Q: What does r2SCAN+rVV10 give for triclinic Br1 Gd1 I5 Y1 (P1, triclinic)?
A: The enthalpy of formation is -1.62 eV per atom.

Q: What does r2SCAN+U give for orthorhombic Ni5 O8 Sb1 (Immm, orthorhombic)?
A: The enthalpy of formation is -1.25 eV per atom.

Q: What does DFT (r2SCAN) give for tetragonal CsSn intermetallic (I41/a, tetragonal)?
A: The enthalpy of formation is -0.36 eV per atom.

Task: estimate the DFT (r2SCAN) result for monoclinic Na2CaPbO4 (sodium calcium lead oxide) (P2/c, monoclinic).
Answer: enthalpy of formation -1.92 eV per atom

Q: What does r2SCAN+rVV10 give for cubic Ra2CaCl6 (radium calcium chloride) (Fm-3m, cubic)?
A: The enthalpy of formation is -2.81 eV per atom.

Q: What does DFT (r2SCAN) give for monoclinic Cl2 Cs1 I2 Re1 (C2/c, monoclinic)?
A: The enthalpy of formation is -0.77 eV per atom.

Q: What does DFT (PBE) give for EuGe2 (P-3m1)?
A: The enthalpy of formation is -0.56 eV per atom.

Task: estimate the DFT (r2SCAN) result for TiTaAlC (P-3m1).
Answer: enthalpy of formation -0.70 eV per atom

Task: estimate the DFT (PBE) result for SrSiF6 (R-3m).
Answer: enthalpy of formation -3.48 eV per atom

Task: estimate the r2SCAN+U result for orthorhombic MnTiF8 (manganese titanium fluoride) (Imm2, orthorhombic).
Answer: enthalpy of formation -3.00 eV per atom

Task: estimate the DFT (r2SCAN) result for tetragonal B4 C4 Gd1 Y1 (P4/m, tetragonal).
Answer: enthalpy of formation -0.52 eV per atom

Q: What does DFT (r2SCAN) give for Sc2Pt5In4 (P3m1)?
A: The enthalpy of formation is -0.88 eV per atom.

Task: estimate the DFT (r2SCAN) result for monoclinic CsNaFe2O4 (cesium sodium iron oxide) (Pc, monoclinic).
Answer: enthalpy of formation -1.73 eV per atom

Q: What does r2SCAN+rVV10 give for tetragonal Eu1 F6 Si1 (P42/mcm, tetragonal)?
A: The enthalpy of formation is -3.76 eV per atom.

Task: estimate the hybrid DFT (HSE06) result for orthorhombic Cs2Pt3O4 (cesium platinum oxide) (Fmmm, orthorhombic).
Answer: enthalpy of formation -0.76 eV per atom

Q: What does r2SCAN+rVV10 give for cubic Fe1 I1 O6 Rb2 (Fm-3m, cubic)?
A: The enthalpy of formation is -1.17 eV per atom.

Q: What does r2SCAN+U+rVV10 give for tetragonal Ag1 F5 O1 V1 (P4, tetragonal)?
A: The enthalpy of formation is -2.17 eV per atom.

Task: estimate the DFT (r2SCAN) result for monoclinic ordered Hf0.5Zr0.5O2 (Pm, monoclinic).
Answer: enthalpy of formation -3.73 eV per atom

Task: estimate the DFT (r2SCAN) result for rhombohedral V2FeB6 (vanadium iron boride) (R-3m, rhombohedral).
Answer: enthalpy of formation -0.51 eV per atom

Q: What does DFT (r2SCAN) give for monoclinic CmBO3 (P21/m, monoclinic)?
A: The enthalpy of formation is -3.16 eV per atom.

Task: estimate the r2SCAN+U+rVV10 result for rhombohedral FeInO3 (iron indium oxide) (R3m, rhombohedral).
Answer: enthalpy of formation -1.80 eV per atom

Task: estimate the r2SCAN+U result for orthorhombic Ba2FeO4 (barium iron oxide) (Cmce, orthorhombic).
Answer: enthalpy of formation -2.44 eV per atom

Task: estimate the DFT (r2SCAN) result for cubic K2S (potassium sulfide) (Fm-3m, cubic).
Answer: enthalpy of formation -1.26 eV per atom
In experiments on K2S (Fm-3m), the formation enthalpy is -91 kcal/mol (298 K).

Q: What does DFT (PBE) give for tetragonal HoNb2Ru4Ge2 (holmium niobium ruthenium germanide) (P4/mmm, tetragonal)?
A: The enthalpy of formation is -0.42 eV per atom.